Calculated properties

* orthorhombic VCu3S2Te2 (Cmm2): r2SCAN (remark: without LO-TO splitting) top zone-centre optical mode 435 1/cm
* trigonal YLi2NaAs2 (P-3m1): r2SCAN formation energy per atom -1.11 eV atom⁻¹
* tetragonal PbSrSe2 (P4/mmm): PBEsol bulk modulus K 50 GPa
* layered lithium niobite, under uniaxial strain of -1% in the [11-20] direction: r2SCAN lowest zone-centre optic mode frequency (negative when imaginary) 71.06 1/cm, relative permittivity εr (electronic contribution, averaged over directions) 8.219, direction-averaged n(0) 2.867
* orthorhombic Hg2Ca (Imma): HSE06 (remark: doubtful) formation energy per atom -0.51 eV atom⁻¹ [experiment: Hg2Ca (phase not stated): formation enthalpy = -169 kJ/mol, or -0.584 eV/atom (298 K, Knudsen effusion mass spectrometry)]
* CsRbLiRhBr6 (P3m1): PET-OMAD-S (machine-learned potential) formation energy per atom -1.35 eV atom⁻¹
* orthorhombic Cd2MgSeTe2 (Imm2): N12-SX calculated energy gap 1.86 eV
* orthorhombic ordered Ga0.8In0.2N (Immm): PBE0 θD from the mean sound velocity 651.8 K